C1 Mg1 Sc1 Sn1 Ti1 (Pmmm, #47) was studied in MACE-MPA-0 (machine-learned potential), where its incompressibility equals 103 GPa.
Br1 Li4 N1 (R-3m, #166) was studied in LAK, where its effective mass of electrons equals 0.43 m_e.
Within r²SCAN, As1 Pt1 Sc1 (F-43m, #216) is found to have a formation enthalpy of -1.26 eV per atom.
Al1 Cu1 (P6/mmm, #191) (uniaxially strained by -1.2% along [1-100]) was studied in r²SCAN, where its wavenumber of the lowest-lying optical phonon at the Brillouin zone centre (negative if imaginary) equals 77.61 cm^-1.
In3 Ru1 (P4_2/mnm, #136) (uniaxially strained by +2.4% along [110]) was studied in MACE-MPA-0 (machine-learned potential), where its total energy per atom referenced to zero strain equals 4.832 meV atom⁻¹ and its longitudinal stress in uniaxial tension (+) or compression (−) equals 2.821 GPa.
Within rSCAN, CuNb2Sb3 (P-4m2) is found to have a calculated band gap E_g of 0.00 eV.
Within PBEsol, Al1 Fe1 Hf1 Ir1 (F-43m, #216) (in the unit cell of HfFeIrIn) is found to have a largest on-site spin moment of 0.000 μ_B.
La4CSeS2 (P2/m) was studied in PBEsol, where its formation enthalpy equals -1.62 eV per atom.
Within r²SCAN, In1 N1 Y3 (Pm-3m, #221) is found to have an electron-phonon coupling strength λ of 0.212 and an electronic MFP λ_e (T = 300 K) of 9.739 nm.
Within r2SCAN+D3(BJ)-ATM, In1 O1 Sc2 (R-3m, #166) is found to have a N(E) within ~0.2 eV of E_F of 0.291 states/eV per atom, a mean carrier speed at the Fermi energy of 5.456 10⁵ m/s, a directionally averaged bare plasma frequency of 3.985 eV, an in-plane Drude plasma frequency of 4.661 eV, an ω_p ∥ c of 2.043 eV and a bulk resistivity × MFP, directional mean of 19.46 10⁻¹⁶ Ω m².
Au3 Pt1 (C2/m, #12) was studied in SevenNet-l3i5 (machine-learned potential) (remark: without LO-TO splitting), where its ω_max(Γ) equals 130 cm^-1.
Al1 Nb2 Ru3 (P4/mmm, #123) was studied in optB88-vdW, where its N(E) within ~0.2 eV of E_F equals 0.886 states/eV per atom.